Calculated properties

We ran rigid-ion Morse (force field) on the (110) surface of anatase-type SnO2 (I41/amd) (5.7 Å film) and found that its surface energy is 2.30 J/m2.
We ran r2SCAN on the copper chromium disulfide (11-20) surface (R3m, No. 160) (5.2 Å slab) and found that its largest spin moment on one atom is 3.270 μB.
When the (100) surface of Sn3Se2Te (Immm) (8.7 Å film) is calculated with LDA, the ionization potential is 4.61 eV.
We ran MACE-MPA-0 (machine-learned potential) on LiPdAgIn (F-43m, No. 216) and found that its shear modulus (Hill average) is 18.86 GPa, its Young's modulus (Hill average) is 52.33 GPa, its elastic constant C11 is 81.17 GPa, its elastic constant C12 is 75.43 GPa, its elastic constant C44 is 49.95 GPa and its Poisson's ratio (Hill average) is 0.387.
We ran r2SCAN on the BAlAsSb (11-20) surface (R3m, No. 160) (5.8 Å slab) (remark: doubtful: it includes the strain energy of another functional's geometry) and found that its surface energy is 0.93 J/m2.
When the (11-20) surface of Cu2InAlO4 (P-3m1) (4.6 Å film) is calculated with PBEsol+U, the ionization potential is 4.84 eV.
We ran PBEsol+D3 on the (10-10) surface of MgZn5O6 (P31m) (4.9 Å film) and found that its ionization potential is 5.93 eV.
When wurtzite gallium(III) nitride (P63mc, No. 186) is calculated with PBEsol, the lattice constant a is 3.182 Å and the lattice constant c is 5.185 Å. In experiments on GaN (P63mc), a = 3.18, c = 5.16 Å.